Simulation summary

Crystal; Case; Functional; Remark; Energy relative to AbbA BaaB stacking [meV per unit cell]; Interlayer spacing between the facing atomic planes [Å]
antiparallel bilayer of GaSe with its upper layer shifted 7/12 of the cell's long diagonal from AbbA AccA stacking; sites lettered from the bottom, anions in capitals, AbbA BaaB is at 1/3; r2SCAN+rVV10; not checked against measurements; 9.58; 3.365
an antiparallel bilayer of GaSe-type AlTe on InSe in AbbA AccA stacking; sites lettered from the bottom, anions in capitals, strained to a common lattice; rev-vdW-DF2; "not checked against measurements; sensitive to the choice of valence shells"; 83.17; 3.970